The adsorbed product of the step O-Hf(MeCp)2(OMe)* + H2O + H2O → O-Hf(MeCp)2(OH)* + MeOH + H2O (earlier: Hf(MeCp)2Me(OMe) binds at O-H and loses Me as CH4) on (101) surface of α-cristobalite SiO2 with a single-silanol density of 4.9 nm⁻² (areal coverage of 0.61 per square nanometer) was studied in r2SCAN on r2SCAN+rVV10 geometries (remark: the product may have lower forms), where its vacuum level (VL) shift due to the adsorbate, referenced to the adsorbate-free surface equals -0.95 eV.
Intact adsorbed MeSH on a-Al2O3 with OH coverage of 7.2 nm⁻² (areal coverage of 0.90 per square nanometer) was studied in r2SCAN on r2SCAN+rVV10 geometries (remark: one small patch, and a learned potential made the glass; the surface is metastable, as it has a lower form), where its vacuum level (VL) shift due to the adsorbate, referenced to the adsorbate-free surface equals -0.47 eV.
Reacted AlHMe2 (inserted into a surface Si-Si bond) on hydrogen-passivated Si(100)-2×1 surface with a single H on every dimer atom (areal coverage of 0.85 per square nanometer) was studied in r2SCAN on r2SCAN+rVV10 geometries (remark: other products may be lower), where its vacuum level (VL) shift due to the adsorbate, referenced to the adsorbate-free surface equals -0.01 eV.
The adsorbed product of the step O-H* + O-Hf(NEt2)3* → (O)2Hf(NEt2)2* + HNEt2 (earlier: Hf(NEt2)4 binds at O-H and loses NEt2 as HNEt2) on OH-terminated m-HfO2(-111) (terminal OH: 2.3 nm⁻², bridging OH: 2.3 nm⁻²) (areal coverage of 0.76 per square nanometer) was studied in r2SCAN on r2SCAN+rVV10 geometries (remark: the product may have lower forms), where its vacuum level (VL) shift due to the adsorbate, referenced to the adsorbate-free surface equals -0.41 eV.